Simulation summary

compound & space group & system & functional & result \\
\hline
MoNiP & P-62m, hexagonal & - & r2SCAN & N(E) within ~0.4 eV of E$_F$ 0.627 states/eV per atom \\
Mn$_4$Pd$_3$Ni & Fmmm, orthorhombic & - & PBEsol & N(E) within ~0.4 eV of E$_F$ 0.597 states/eV per atom; spin polarization P close to the Fermi level -40.29 %; maximum local spin moment 3.805 μ_B \\
HfZr$_4$Ti$_2$N$_7$ & R3m, rhombohedral & $\mathrm{C_{N}}$ defect (site 2 of 7), C doping level: 4.76% & r²SCAN+SOC & N(E) within ~0.4 eV of E$_F$ 0.348 states/eV per atom \\
Ta$_3$TiVC$_5$ & R3m, rhombohedral & neutral $\mathrm{v_{V}}$ defect, supercell size: 40 atoms & HSE06 & N(E) within ~0.4 eV of E$_F$ 0.251 states/eV per atom \\
AgCuAl$_6$ & Fm-3m, cubic & neutral $\mathrm{V_{Al}}$ defect, supercell size: 32 atoms & PBEsol & N(E) within ~0.4 eV of E$_F$ 0.356 states/eV per atom \\
Pd$_2$B & Pnnm, orthorhombic & $\mathrm{P_{B}}$ defect, 1 out of 8 & MVS & N(E) within ~0.4 eV of E$_F$ 0.242 states/eV per atom \\
L12 FePd3 & Pm-3m & Au substituting for Pd, 1 in 24 & HSE12 & N(E) within ~0.4 eV of E$_F$ 0.315 states/eV per atom; spin polarization P close to the Fermi level -20.29 %; maximum local spin moment 3.916 μ_B \\
VCoNi3Si7 & Amm2 & As substituting for Si (site 3 of 5), 1 in 14 & HSE12s & N(E) within ~0.4 eV of E$_F$ 0.301 states/eV per atom \\
LuCu$_2$O$_4$ & I4$_1$/a, tetragonal & neutral $\mathrm{V_{Cu}}$ defect, supercell size: 28 atoms & r2SCAN & N(E) within ~0.4 eV of E$_F$ 0.172 states/eV per atom; spin polarization P close to the Fermi level 24.80 %; total spin moment m$_s$ of the cell 0.999 μ_B; maximum local spin moment 0.517 μ_B \\
La$_2$RhNi$_3$Si$_4$ & P-4m2, tetragonal & neutral $\mathrm{O_{i}}$ defect, supercell size: 30 atoms & LDA+U & N(E) within ~0.4 eV of E$_F$ 0.532 states/eV per atom \\
Zr2V3Pt & P63/mmc & neutral V-on-Zr antisite, 36-atom cell & PBEsol & N(E) within ~0.4 eV of E$_F$ 1.023 states/eV per atom \\
Ti$_2$Ta$_2$C$_3$ & P-1, triclinic & $\mathrm{Sn_{Ta}}$ defect, 1 out of 8 & PBEsol & N(E) within ~0.4 eV of E$_F$ 0.341 states/eV per atom \\